Simulation summary

CoCuAl (F-43m)
functional: SevenNet-0 (machine-learned potential)
Hill shear modulus: 9.10 GPa
Young's modulus (Voigt–Reuss–Hill average): 26.54 GPa
elastic stiffness constant C11: 112.9 GPa
elastic stiffness constant C12: 101.8 GPa
elastic stiffness constant C44: 12.64 GPa
Poisson's ratio from the Hill-averaged bulk and shear moduli: 0.458

AlIn₂As₃ (No. 119)
functional: PET-MAD-S 1.6 (machine-learned potential)
Hill shear modulus: 29.96 GPa
Young's modulus (Voigt–Reuss–Hill average): 77.17 GPa
elastic stiffness constant C11: 105.9 GPa
elastic stiffness constant C12: 28.15 GPa
elastic stiffness constant C13: 47.69 GPa
elastic stiffness constant C33: 87.20 GPa

ZrHfSr₂O₆ (No. 25)
functional: MACE-MPA-0 (machine-learned potential)
Hill shear modulus: 59.87 GPa
Young's modulus (Voigt–Reuss–Hill average): 157.4 GPa
Poisson's ratio from the Hill-averaged bulk and shear moduli: 0.315
speed of sound (longitudinal, polycrystalline): 5.995 km s⁻¹
v_t (polycrystal): 3.116 km s⁻¹
θ_D from elastic constants: 425.1 K

In4Se3S (P3m1)
functional: PET-OMat-S+D3(BJ) (machine-learned potential)
Hill shear modulus: 10.38 GPa
Young's modulus (Voigt–Reuss–Hill average): 27.59 GPa
elastic stiffness constant C11: 59.89 GPa
elastic stiffness constant C12: 20.01 GPa
elastic stiffness constant C13: 12.65 GPa
elastic stiffness constant C33: 39.03 GPa

InPO₄ (indium orthophosphate) (No. 152)
functional: MACE-MPA-0 (machine-learned potential)
Hill shear modulus: 14.48 GPa
Young's modulus (Voigt–Reuss–Hill average): 35.96 GPa
elastic stiffness constant C11: 34.71 GPa
elastic stiffness constant C12: 13.18 GPa
elastic stiffness constant C13: 13.69 GPa
elastic stiffness constant C33: 67.21 GPa

RhBaSrO₄ (No. 107)
functional: MACE-MPA-0 (machine-learned potential)
Hill shear modulus: 45.44 GPa
Young's modulus (Voigt–Reuss–Hill average): 118.3 GPa
elastic stiffness constant C11: 166.7 GPa
elastic stiffness constant C12: 66.81 GPa
elastic stiffness constant C13: 61.47 GPa
elastic stiffness constant C33: 182.2 GPa

Sc₃Y₂N₅ (No. 12)
functional: PET-OMAD-S (machine-learned potential)
Hill shear modulus: 137.5 GPa
Young's modulus (Voigt–Reuss–Hill average): 327.7 GPa

SnSi₄Ge₅ (No. 119)
functional: GFN1-xTB (tight binding)
Hill shear modulus: 33.88 GPa
Young's modulus (Voigt–Reuss–Hill average): 88.17 GPa
elastic stiffness constant C11: 126.7 GPa
elastic stiffness constant C12: 39.02 GPa
elastic stiffness constant C13: 57.09 GPa